Computed values

Task: estimate the r2SCAN+rVV10//rev-vdW-DF2 result for HF adsorbed on Ru(0001) precovered with 3.9 CO per nm² (1.02 nm² cell) (remark: the same calculation in rev-vdW-DF2 missed its lab check on clean surfaces; it binds differently on the clean surface).
Answer: shift in adsorption energy vs. the clean surface (positive if weaker) -0.23 eV

Task: estimate the r2SCAN+rVV10//rev-vdW-DF2 result for MoO₂Cl* on Si-precovered Mo(110), 16.9 Si nm⁻² (simulation cell of 1.12 nm² in the surface plane) (remark: the same calculation in rev-vdW-DF2 missed its lab check on clean surfaces; an adsorbed state may be short-lived).
Answer: shift in adsorption energy vs. the clean surface (positive if weaker) 2.28 eV

Q: What does r2SCAN+rVV10//rev-vdW-DF2 give for atomic O on O-precovered Ir(111) (5.0 O/nm²) (simulation cell of 1.61 nm² in the surface plane) (remark: the same calculation in rev-vdW-DF2 missed its lab check on clean surfaces; the clean surface's cell may differ in width)?
A: The shift in adsorption energy vs. the clean surface (positive if weaker) is 0.28 eV.